{"compound": "YAl3N4", "space_group": "Cm", "system": "Sc on Al's site, an ordered alloy, on the 2a site with 4 N neighbours at a mean 1.95 Å", "method": "r2SCAN meta-GGA", "remark": "this charge state isn't settled", "distance between Sc and its nearest neighbor N in the +2 charge state [Å]": 2.07, "off-center displacement of Sc (charge state +2) [Å]": 0.63, "distance between Sc and its nearest neighbor N in the +1 charge state [Å]": 2.03, "off-center displacement of Sc (charge state +1) [Å]": 0.17}